Simulation summary

Calculations on amorphous Hf41Ta37Ge22 oxide with r2SCAN+rVV10 (remark: a learned potential made the glass) yield a density of 7.494 g/cm³, a Young's modulus of 103 GPa, a mean coordination of the cations of 5.61, a mean bond length of 1.998 Å and a formation energy of -3.01 eV/atom.
Calculations on amorphous La55Si45 oxynitride with 22% N with r2SCAN+rVV10 (remark: a learned potential made the glass) yield a density of 5.027 g/cm³, a Young's modulus of 88.1 GPa, a mean coordination of the cations of 5.66, a mean bond length of 2.252 Å and a formation energy of -3.00 eV/atom.
Calculations on Si0.54Ca0.46O1.54 glass with r2SCAN+rVV10 (remark: a learned potential made the glass) yield a density of 2.786 g/cm³, a Young's modulus of 73.4 GPa, a mean coordination of the cations of 5.00, a mean bond length of 2.060 Å and a formation energy of -3.20 eV/atom.
Calculations on Al0.82Si0.18O1.59 glass with r2SCAN+rVV10 (remark: a learned potential made the glass) yield a density of 3.046 g/cm³, a Young's modulus of 136 GPa, a mean coordination of the cations of 4.51, a mean bond length of 1.784 Å and a formation energy of -3.15 eV/atom.
With r2SCAN+rVV10, we obtain for La0.39Nb0.33Ti0.28O1.97 glass (remark: a learned potential made the glass) a density of 5.245 g/cm³, a Young's modulus of 88.8 GPa, a mean coordination of the cations of 6.38, a mean bond length of 2.209 Å and a formation energy of -3.38 eV/atom.
With r2SCAN+rVV10, we obtain for amorphous Zr66Si15Al10Ti9 oxide (remark: a learned potential made the glass) a density of 4.672 g/cm³, a Young's modulus of 119 GPa, a mean coordination of the cations of 5.86, a mean bond length of 2.040 Å and a formation energy of -3.47 eV/atom.
With r2SCAN+rVV10, we obtain for amorphous Hf52La25Si23 oxynitride with 46% N (remark: a learned potential made the glass) a density of 7.389 g/cm³, a Young's modulus of 120 GPa, a mean coordination of the cations of 5.64, a mean bond length of 2.191 Å and a formation energy of -2.63 eV/atom.
Calculations on Al0.39Si0.35Ba0.26O1.55 glass with r2SCAN+rVV10 (remark: a learned potential made the glass) yield a density of 3.516 g/cm³, a Young's modulus of 64.8 GPa, a mean coordination of the cations of 4.98, a mean bond length of 2.152 Å and a formation energy of -3.20 eV/atom.
With r2SCAN+rVV10, we obtain for Se0.65S0.25Ag0.1 glass (remark: a learned potential made the glass) a density of 4.252 g/cm³, a Young's modulus of 16.6 GPa, a mean coordination of 2.51, a mean bond length of 2.413 Å and a formation energy of 0.0972 eV/atom.
With a learned potential, we obtain for silicon aluminum strontium oxynitride glass (Al/(Si+Al+Sr) = 0.28, Sr/(Si+Al+Sr) = 0.14, N/(N+O) = 0.13) a density of 2.841 g/cm³, a number density of 72.72 atoms/nm³ and a mean coordination of the cations of 4.479.
Calculations on Si0.82Al0.18O1.91 glass with a learned potential yield a density of 2.248 g/cm³, a number density of 67.42 atoms/nm³ and a mean coordination of the cations of 4.015.
Calculations on a-ZnO-SiO2 (molar ratio 70:30) with r2SCAN+rVV10 (remark: a learned potential made the glass) yield a density of 4.355 g/cm³, a Young's modulus of 81.7 GPa, a mean coordination of the cations of 4.15, a mean bond length of 1.878 Å and a formation energy of -2.12 eV/atom.
With r2SCAN+rVV10, we obtain for Te0.64As0.36 glass (remark: a learned potential made the glass) a density of 5.466 g/cm³, a Young's modulus of 18.3 GPa, a mean coordination of 2.45, a mean bond length of 2.687 Å and a formation energy of 0.121 eV/atom.
With r2SCAN+rVV10, we obtain for amorphous Al53Si35Mg12 oxide (remark: a learned potential made the glass) a density of 2.847 g/cm³, a Young's modulus of 112 GPa, a mean coordination of the cations of 4.36, a mean bond length of 1.779 Å and a formation energy of -3.10 eV/atom.
Calculations on In0.79Zn0.15Mg0.06O1.39 glass with r2SCAN+rVV10 (remark: a learned potential made the glass) yield a density of 6.452 g/cm³, a Young's modulus of 97.5 GPa, a mean coordination of the cations of 5.24, a mean bond length of 2.129 Å and a formation energy of -1.78 eV/atom.
Calculations on silicon strontium oxynitride glass (Sr/(Si+Sr) = 0.09, N/(N+O) = 0.67) with r2SCAN+rVV10 (remark: a learned potential made the glass) yield a density of 3.058 g/cm³, a Young's modulus of 162 GPa, a mean coordination of the cations of 4.30, a mean bond length of 1.867 Å and a formation energy of -1.65 eV/atom.